{"compound": "Si(100)-(2×1), with one F on each dimer atom", "system": "etch step (*Si)2(*SiF)SiF + HF(g) → (*Si)(*SiF)SiF2 + *SiH (HF breaking the Si-Si back bond; biaxially strained by +2%), 1.23 nm² cell", "method": "HSE06-D3(BJ)//r2SCAN+rVV10", "remark": "its k-points omit Γ, so the gap may be too wide", "calculated gap of the thin slab with its surface states (before the step) [eV]": 1.84, "highest occupied level of the slab (before the step, relative to vacuum) [eV]": -7.25, "lowest unoccupied level of the slab (before the step, relative to vacuum) [eV]": -5.41, "calculated gap of the thin slab with its surface states (at the transition state) [eV]": 1.75, "calculated gap of the thin slab with its surface states (with the products adsorbed) [eV]": 1.97}
{"compound": "α-cristobalite SiO2(101) slab terminated by 4.9 single Si–OH groups per nm² of surface", "system": "etch step (*O)3Si(CF3) + H2O(g) → (*O)3Si(OH) + CHF3(g) (H2O replacing CF3), 1.63 nm² surface cell", "method": "HSE06-D3(BJ)//r2SCAN+rVV10", "calculated gap of the thin slab with its surface states (before the step) [eV]": 7.87, "highest occupied level of the slab (before the step, relative to vacuum) [eV]": -9.34, "lowest unoccupied level of the slab (before the step, relative to vacuum) [eV]": -1.47, "calculated gap of the thin slab with its surface states (at the transition state) [eV]": 5.97, "calculated gap of the thin slab with its surface states (after the step, with any gaseous product gone) [eV]": 7.75, "highest occupied level of the slab (after the step, with any gaseous product gone, relative to vacuum) [eV]": -9.20}
{"compound": "amorphous Si3N4 functionalized with NH2 (4.3/nm²) and NH (4.3/nm²)", "system": "etch step (*N)3SiF + HF(g) + HF(g) → (*N)2SiF2 + *NH + HF(g) (HF breaking the Si-N back bond, with a second HF as the proton's relay), Si center, neighbors before reaction F (1.61 Å), N (1.74 Å), N (1.74 Å) and N (1.75 Å), scission of the 1.74 Å bond, 1.16 nm² cell", "method": "HSE06-D3(BJ)//r2SCAN+rVV10", "remark": "one patch of a glass that a learned potential made; one site of one small amorphous model; the surface is metastable, as it has a lower form", "calculated gap of the thin slab with its surface states (before the step) [eV]": 4.51, "highest occupied level of the slab (before the step, relative to vacuum) [eV]": -5.37, "lowest unoccupied level of the slab (before the step, relative to vacuum) [eV]": -0.86}
{"compound": "Si0.5Ge0.5(100) with Si–OH and Ge–H on every dimer, alternating between the two sides of the row", "system": "etch step (*Ge)(*GeH)(*Si)Si(OH) + H2O(g) → (*Ge)(*GeH)Si(OH)2 + *SiH (H2O breaking the Si-Si back bond), reactant geometry at Si: r(Si–O) = 1.66, r(Si–Si) = 2.36, r(Si–Ge) = 2.40 and 2.47 Å, scissile bond 2.36 Å, A_cell = 1.22 nm²", "method": "r2SCAN+rVV10", "remark": "its k-points omit Γ, so the gap may be too wide; one random arrangement of the alloy", "calculated gap of the thin slab with its surface states (before the step) [eV]": 1.49, "calculated gap of the thin slab with its surface states (at the transition state) [eV]": 1.34, "calculated gap of the thin slab with its surface states (with the products adsorbed) [eV]": 1.65}